compound  symmetry  functional  remark  enthalpy of formation [eV atom⁻¹]
CsInCdCl6  P312  MS1  -  -1.41
SrWF6  C2/m  PBEsol  -  -2.83
SiSbTe3  P1  OFR2  doubtful: it includes the strain energy of another functional's geometry  -0.01
HfZrN2  P-6m2  r2SCAN  -  -1.88
PbCd3Se3Te  Pmm2  AM05  doubtful: it includes the strain energy of another functional's geometry  -0.46
CsLaZnF6  P312  r2SCAN  -  -3.41
ZrTi2C3  Immm  PET-OMAD-S (machine-learned potential)  -  -0.86
RhNiCu2Al4  Imma  optPBE-vdW  doubtful: it includes the strain energy of another functional's geometry  -0.53